Simulation summary

According to hybrid DFT (HSE06), a stack of pseudomorphic Al0.5Ga0.5N on GaN(0001) (interface 1, the Ga face, (0001), of GaN against Al0.5Ga0.5N) (remark: the alloy is an ordered stand-in; this method missed its lab check) has a valence band offset (VBM of GaN less that of Al0.5Ga0.5N) of 0.36 eV.
According to rev-vdW-DF2 with spin-orbit coupling, polar α-In2Se3-type monolayer In2Te3 covered with a monolayer of BN (√3×√3 on 1×1 cells, rotated by 30°, the polar layer strained to fit, the polar layer's dipole towards BN, which lies on its fourfold side) (remark: not checked against measurements) has a VB offset (positive when the BN edge lies above the polar layer's) of -1.536 eV and a vacuum-aligned VBM of BN (vacuum taken below the polar layer) of -6.998 eV.
According to HISS, a stack of pseudomorphic Si0.75Ge0.25 on Si(001) (the stack's interface 2) (remark: the same calculation in HSE06 missed its lab check) has a valence band offset (VBM of Si0.75Ge0.25 less that of Si) of 0.28 eV.
At the hybrid DFT (HSE06) level, a stack of HfO2/SiO2 on Si(110) (interface 2, the first interface of SiO2 with HfO2) (remark: one small model of the interface; this method missed its lab check) shows a height of the valence band edge of amorphous SiO2 above that of amorphous HfO2 of -0.86 eV and a conduction band edge offset between amorphous SiO2 and amorphous HfO2 (positive when the SiO2 edge is lower) of -1.06 eV.
At the TASK level, an amorphous InGaZnO4 layer capped with amorphous SiO2 (the stack's interface 1) (remark: one small model of the interface; the same calculation in HSE06 missed its lab check) shows a height of the valence band edge of amorphous InGaZnO4 above that of amorphous SiO2 of 0.58 eV and a conduction band edge offset between amorphous InGaZnO4 and amorphous SiO2 (positive when the InGaZnO4 edge is lower) of 5.45 eV.
At the hybrid DFT (HSE06) level, a stack of HfO2 on Si(001) (interface 1, the upper (001) face of Si against HfO2) (remark: one small model of the interface; this method missed its lab check) shows a valence band offset, E_VBM(Si) − E_VBM(a-HfO2) of 2.17 eV and a ΔEC = EC(a-HfO2) − EC(Si) of 2.26 eV.
According to DFT (r2SCAN), a stack of SiO2 on relaxed Si0.5Ge0.5(001) (the stack's interface 1) (remark: one small model of the interface; the alloy is an ordered stand-in; the same calculation in HSE06 missed its lab check) has a height of the Si0.5Ge0.5 valence band maximum above that of amorphous SiO2 of 3.65 eV and an E_CBM(a-SiO2) − E_CBM(Si0.5Ge0.5) of 2.11 eV.
According to DFT (r2SCAN), a stack of amorphous SiO2 on β-Ga2O3(010) (the stack's interface 1) (remark: one small model of the interface; the same calculation in HSE06 missed its lab check) has a valence band offset (VBM of β-Ga2O3 less that of amorphous SiO2) of 0.54 eV and a conduction band offset (CBM of amorphous SiO2 less that of β-Ga2O3) of 2.80 eV.
According to hybrid DFT (HSE06), a stack of pseudomorphic Ge on Si0.25Ge0.75(001) (the stack's interface 1) (remark: this method missed its lab check) has a valence band offset (VBM of Ge less that of Si0.25Ge0.75) of 0.23 eV.
According to HISS, a stack of nitrided SiO2 on 4H-SiC(11-20) (interface 2) (remark: one small model of the interface; the same calculation in HSE06 missed its lab check) has a valence band offset (VBM of 4H-SiC less that of amorphous SiO2) of 2.97 eV and a conduction band offset (CBM of amorphous SiO2 less that of 4H-SiC) of 1.90 eV.
According to HISS, the GeO2/Ge(001) heterostructure (the stack's interface 2) (remark: one small model of the interface; the same calculation in HSE06 missed its lab check) has a valence band offset, E_VBM(Ge) − E_VBM(a-GeO2) of 3.66 eV and a ΔEC = EC(a-GeO2) − EC(Ge) of 1.69 eV.
At the DFT (r2SCAN) level, the SiO2/Ge(001) heterostructure (the stack's interface 2) (remark: one small model of the interface; the same calculation in HSE06 missed its lab check) shows a valence band offset, E_VBM(Ge) − E_VBM(a-SiO2) of 3.09 eV and a ΔEC = EC(a-SiO2) − EC(Ge) of 3.01 eV.
At the rev-vdW-DF2 with spin-orbit coupling level, polar α-In2Se3-type monolayer In2S3 covered with a monolayer of MoSe2 (2×2 MoSe2 on the tetrahedral side of a √3×√3 polar layer strained to match, 30° twist, P toward MoSe2) (remark: not checked against measurements) shows a VB offset (positive when the MoSe2 edge lies above the polar layer's) of 0.141 eV, a vacuum-aligned VBM of MoSe2 (vacuum taken below the polar layer) of -6.908 eV, a conduction band edge difference (MoSe2 minus polar layer) of 0.295 eV and a conduction-band minimum (CBM) energy of MoSe2, with the vacuum level below the polar layer set to zero of -5.488 eV.
According to hybrid DFT (HSE06), a stack of Al2O3 on Ge(001) (interface 2, the lower (001) face of Ge against Al2O3) (remark: one small model of the interface; this method missed its lab check) has a valence band offset, E_VBM(Ge) − E_VBM(a-Al2O3) of 2.26 eV and a ΔEC = EC(a-Al2O3) − EC(Ge) of 2.52 eV.
According to HSE06 on r²SCAN+rVV10 geometries, polar α-In2Se3-type monolayer Al2Se3 covered with a monolayer of BN (√7×√7 on √3×√3 cells, rotated by 11°, the polar layer strained to fit, the polar layer's dipole towards BN, which lies on its fourfold side) (remark: not checked against measurements) has a VB offset (positive when the BN edge lies above the polar layer's) of -1.367 eV and a vacuum-aligned VBM of BN (vacuum taken below the polar layer) of -8.611 eV.
At the hybrid DFT (HSE06) level, a stack of SiO2 on the polar faces of GaN (interface (2): SiO2/GaN, GaN surface orientation (000-1), N-face) (remark: one small model of the interface; this method missed its lab check) shows a height of the GaN valence band maximum above that of amorphous SiO2 of 1.05 eV and an E_CBM(a-SiO2) − E_CBM(GaN) of 3.21 eV.
According to r²SCAN+rVV10, monolayer WS2 on a polar monolayer of CuInP2S6 (2×2 on 1×1 cells, the polar layer strained to fit, the polar layer's dipole away from WS2, which lies on its side without the Cu) (remark: not checked against measurements) has a VB offset (positive when the WS2 edge lies above the polar layer's) of 0.743 eV, a vacuum-aligned VBM of WS2 (vacuum taken below the polar layer) of -5.425 eV, a conduction band edge difference (WS2 minus polar layer) of 1.048 eV and a conduction-band minimum (CBM) energy of WS2, with the vacuum level below the polar layer set to zero of -3.490 eV.
According to HSE06 on r²SCAN+rVV10 geometries, polar α-In2Se3-type monolayer Ga2S3 covered with a monolayer of SnS2 (1×1 overlayer on a 1×1 polar substrate strained to fit, tetrahedral side up, substrate P↑ (toward SnS2)) (remark: not checked against measurements) has a VB offset (positive when the SnS2 edge lies above the polar layer's) of -1.387 eV, a vacuum-aligned VBM of SnS2 (vacuum taken below the polar layer) of -8.993 eV, a conduction band edge difference (SnS2 minus polar layer) of -1.668 eV and a conduction-band minimum (CBM) energy of SnS2, with the vacuum level below the polar layer set to zero of -6.514 eV.
At the TASK level, the SiO2/Si(110) heterostructure (the stack's interface 2) (remark: one small model of the interface; the same calculation in HSE06 missed its lab check) shows a valence band offset, E_VBM(Si) − E_VBM(a-SiO2) of 3.38 eV and a ΔEC = EC(a-SiO2) − EC(Si) of 4.11 eV.
According to optB86b-vdW, monolayer BN supported by a polar CuBiP2Se6 monolayer (√7×√7-on-1×1 heterostructure, rotation angle θ = 19°, misfit strain in the polar layer, which is polarized toward the BN on its Cu-containing side) (remark: not checked against measurements) has a VB offset (positive when the BN edge lies above the polar layer's) of -0.462 eV, a vacuum-aligned VBM of BN (vacuum taken below the polar layer) of -6.463 eV, a conduction band edge difference (BN minus polar layer) of 3.002 eV and a conduction-band minimum (CBM) energy of BN, with the vacuum level below the polar layer set to zero of -1.821 eV.
According to HISS, a stack of Al2O3 on Ga-terminated GaAs(001) (interface 2, the lower cation-terminated (001) face of GaAs against Al2O3) (remark: one small model of the interface; the same calculation in HSE06 missed its lab check) has a height of the GaAs valence band maximum above that of amorphous Al2O3 of 3.26 eV and an E_CBM(a-Al2O3) − E_CBM(GaAs) of 1.63 eV.
According to HISS, a stack of Si2N2O on Si(001) (interface 1) (remark: one small model of the interface; the same calculation in HSE06 missed its lab check) has a valence band offset, E_VBM(Si) − E_VBM(a-Si2N2O) of 1.80 eV and a ΔEC = EC(a-Si2N2O) − EC(Si) of 2.68 eV.
At the r²SCAN+rVV10 level, a heterostructure of GaSe-type monolayer AlS on polar monolayer α-In2Se3 (2×2 on √3×√3 cells, rotated by 30°, the polar layer strained to fit, the polar layer's dipole away from GaSe-type AlS, which lies on its sixfold side) (remark: not checked against measurements) shows a valence band offset (GaSe-type AlS's edge minus the polar layer's) of 0.396 eV, a valence band edge of GaSe-type AlS relative to the vacuum below the polar layer of -5.092 eV, a conduction band offset (GaSe-type AlS's edge minus the polar layer's) of 1.471 eV and a conduction band edge of GaSe-type AlS relative to the vacuum below the polar layer of -2.856 eV.
According to DFT (r2SCAN), a stack of Al2O3 on In0.5Ga0.5As(110) (interface 1, the upper (110) face of In0.5Ga0.5As against Al2O3) (remark: one small model of the interface; the alloy is an ordered stand-in; the same calculation in HSE06 missed its lab check) has a height of the In0.5Ga0.5As valence band maximum above that of amorphous Al2O3 of 3.49 eV and an E_CBM(a-Al2O3) − E_CBM(In0.5Ga0.5As) of 0.69 eV.